Computed values

Formula	Space group	System	Method	Remark	Result
trigonal ordered ZnS0.5Se0.5	P3m1	-1.2% equibiaxial strain in (0001)	Stillinger-Weber (force field)	-	average volume per atom 21 A^3/atom
orthorhombic Ag2Mn2Si2O7	Ama2	-	PBE+U	-	maximum local spin moment 4.590 μ_B
trigonal hafnium zirconium sulfide Hf2ZrS6	P-3m1	-0.75% axial strain in the [1-100] direction	PBE+D3(BJ)	-	average volume per atom 22 A^3/atom
orthorhombic cobalt zirconium silicide Co2ZrSi6	Immm	-	PW91	-	formation energy from the elements -0.4 eV/atom
Pb4SnSe5	I4/mmm	-	r2SCAN	doubtful: it includes the strain energy of another functional's geometry	formation energy from the elements -0.6 eV/atom
strontiofluorite (strontium fluoride)	-	-0.8% equibiaxial strain in (110)	PBEsol	doubtful	hole effective mass (harmonic mean over directions) 2.086 m0
tetragonal Au-Pt compound AuPt	P4/mmm	-	LDA	-	DOS within ~0.2 eV of EF 0.814 states/eV per atom; ⟨vF⟩ 4.962 10⁵ m/s
tetragonal BaTe3 (barium tritelluride)	P-421m	+1.2% axial strain in the [100] direction	PET-OMat-S (machine-learned potential)	without LO-TO splitting	highest-frequency Γ mode without LO–TO splitting 139 cm^-1